DFT results

Hf at the Rh/TiN coincidence phase boundary with (111) planes facing each other and Ti-terminated TiN, one solute atom per 1.00 nm², matched at 16:13 surface cells, rotated by 13.9°, TiN strained by -0.4% and -0.4% | r2SCAN meta-GGA (remark: not checked against measurements; an idealized interface, with no sites tried inside the TiN; the conductor would break within itself first) | solute segregation energy to the free Rh fracture surface relative to a substitutional site in bulk Rh (negative if bound) -0.30 eV
Co at the coincidence interface of Rh(111) with N-terminated WC-type TaN(0001), one solute atom per 1.00 nm², matched at 16:13 surface cells, rotated by 13.9°, TaN strained by 1.5% and 1.5% | r2SCAN meta-GGA (remark: not checked against measurements; an idealized interface, with no sites tried inside the TaN; the host has moments that may be an artifact; the fracture surfaces are metastable) | solute free-surface segregation energy, TaN fracture surface vs bulk Rh substitutional site (negative if favourable) -0.25 eV
Mg at the Rh(111)/α-quartz SiO2(0001) coincidence interface with O-terminated SiO2, one solute atom per 0.81 nm², matched at 13:4 surface cells, rotated by 13.9°, SiO2 strained by -1.5% and -1.5% | r2SCAN meta-GGA (remark: not checked against measurements; an idealized interface, with no sites tried inside the SiO2; a lower, rearranged form isn't counted; the host has moments that may be an artifact; the fracture surfaces are metastable; the bare oxygen-rich face may have a lower form) | solute segregation energy to the free Rh fracture surface relative to a substitutional site in bulk Rh (negative if bound) -0.71 eV